compound & symmetry & system & functional & result \\
\hline
Mg$_9$Zn$_2$O$_{10}$(OH)F (0001) & R$\bar{3}$m, no. 166 & against: CdTe & band alignment (HSE06, as a correction to r²SCAN+rVV10) & HSE06 conduction band offset relative to CdTe for the most stable surface 0.30 eV; VBO for holes coming from CdTe (HSE06, most stable face) 2.51 eV; HSE06 limiting barrier height for carriers from CdTe 0.30 eV \\
Al$_2$GeTe & I$\bar{4}$2d, no. 122 & - & r²SCAN+rVV10 & calculated density 3.98 g/cm3; E$_{compound}$ − E$_{competing}$ phases -1 meV atom⁻¹; E$_{coh}$ 3.76 eV per atom \\
NaGdO$_2$ & R$\bar{3}$m, no. 166 & - & r2SCAN & magnetic moment 0.00 μB/atom \\
MnAlN2 & I-42d & - & r2SCAN & bulk modulus 181 GPa \\
Cs2SmYS4 & Pmma & - & the study of doping limits (r²SCAN, against HSE06's band edges) & lowest Fermi level attainable by p-type doping, referenced to the VBM -0.01 eV; n-type doping limit below the CBM -0.77 eV \\
Cs4CoFe4AlGe6O24 & P-1 & - & r²SCAN+U & shear modulus of elasticity 16 GPa; Young's modulus E 41 GPa \\
HgInAlS$_4$ & I$\bar{4}$, no. 82 & - & HSE06+D3 & calculated lowest direct bandgap 2.81 eV; calculated band gap in the presence of spin-orbit coupling 2.79 eV; calculated density 4.89 g/cm3; E$_{compound}$ − E$_{competing}$ phases 50 meV atom⁻¹ \\
Y$_3$SiO$_5$N & Cmc2$_1$, no. 36 & - & r2SCAN & calculated energy gap 3.94 eV \\
SnGe$_2$O$_4$ & Pbam, no. 55 & - & r2SCAN & bulk modulus 78 GPa \\
Ca$_2$SeS & P$\bar{6}$m2, no. 187 & - & a fit to the RPA's screening (on r²SCAN's bands) & screening parameter μ 1.25 Å⁻¹ \\
BaPbHf$_2$O$_6$ & Fm$\bar{3}$m, no. 225 & - & DD-r²SCANH with spin-orbit coupling & minimum direct energy gap less the fundamental gap with the dielectric-dependent hybrid DD-r²SCANH 0.00 eV \\
BaB4C2N2 & Cmce & - & HSE06 & calculated lowest direct bandgap 0.90 eV; calculated band gap in the presence of spin-orbit coupling 0.90 eV \\
Ni$_2$TlP$_2$ & I4/mmm, no. 139 & - & r2SCAN & calculated energy gap 0.00 eV \\
Y2Hf4Ga3N3 & Cmcm & (110) surface & r2SCAN & E$_{surf}$ 1.75 J/m^2 \\
PbCu$_7$W$_8$O$_{32}$ & C2, no. 5 & - & r²SCAN+U & bulk modulus 132 GPa \\
matlockite-type BiOI & - & - & r²SCAN+D4 & shear modulus of elasticity 20 GPa; Young's modulus E 50 GPa \\
Mg$_2$SnI$_6$ & R3m, no. 160 & - & HSE06 & calculated lowest direct bandgap 3.28 eV \\
PbHf$_2$Ge$_9$O$_{24}$ (10$\bar{1}$4) & P$\bar{3}$1m, no. 162 & - & r2SCAN & ionization potential (semilocal DFT) 8.18 eV; χ (semilocal DFT) 6.20 eV \\
LaGa$_5$Pb (001) & P4/nmm, no. 129 & - & PBEsol & E$_{surf}$ 0.20 J/m^2 \\
Sc$_6$Ti$_{20}$WC$_{26}$ (100) & Fm$\bar{3}$m, no. 225 & - & r2SCAN & E$_{surf}$ 1.59 J/m^2 \\
Ba$_3$Ti$_2$O$_7$ & I4/mmm, no. 139 & - & r²SCAN+U & average surface energy γ$_{avg}$ of the Wulff particle 0.68 J/m^2; Wulff area fraction of the main facet family 54 %; flatness of the minimum-surface-energy crystal shape 2.15; Wulff shape elongation 1; Wadell sphericity of the Wulff polyhedron 0.80; nanoparticle formation energy (size 5 nm) -3.257 eV per atom \\
In$_2$Ge$_2$O$_7$ & Fd$\bar{3}$m, no. 227 & - & the study of doping limits (r²SCAN, against HSE06's band edges) & lowest Fermi level attainable by p-type doping, referenced to the VBM 1.53 eV; n-type doping limit below the CBM -0.89 eV \\
In$_5$Os(BO$_3$)$_6$ & P321, no. 150 & - & HSE06 & calculated energy gap 2.17 eV \\
Y$_2$Ti$_3$O$_9$ & Pnma, no. 62 & - & r2SCAN & E$_f$ -3.55 eV per atom \\
KSb$_8$Ti$_6$ & P6/mmm, no. 191 & - & r²SCAN+rVV10 & E$_{compound}$ − E$_{competing}$ phases 54 meV atom⁻¹; density of states at the Fermi energy 0.53 per eV per atom \\
Mg$_5$Te$_4$S & I$\bar{4}$m2, no. 119 & - & r²SCAN+rVV10 & E$_f$ -1.12 eV per atom \\
CdIn4As4Se & R3m & - & r²SCAN+rVV10 & magnetic moment 0.00 μB/atom \\
Zn6Sc5N9 & R-3m & neutral N vacancy, N-rich & r2SCAN & formation energy E$_f$ 0.42 eV \\
cubic TiS2 & Fd-3m & - & r²SCAN+rVV10 & Wulff shape elongation 1; flatness of the minimum-surface-energy crystal shape 1; average surface energy γ$_{avg}$ of the Wulff particle 0.67 J/m^2; nanoparticle formation energy (size 5 nm) -1.394 eV per atom; Wadell sphericity of the Wulff polyhedron 0.91 \\
SiCl2 & Pnma & - & r²SCAN+rVV10 & calculated density 2.02 g/cm3; E$_{compound}$ − E$_{competing}$ phases 75 meV atom⁻¹; E$_{coh}$ 3.66 eV per atom \\
paraguanajuatite (Bi$_2$Se$_3$) & - & (0001) facet & the study of adsorption in HSE06+D4 (starting from r²SCAN's structures) & energy of adsorption of H$_2$O from the D4-corrected HSE06 hybrid functional -0.15 eV \\
K3NaO & Pm-3m & (221) surface & r2SCAN & E$_{surf}$ 0.02 J/m^2 \\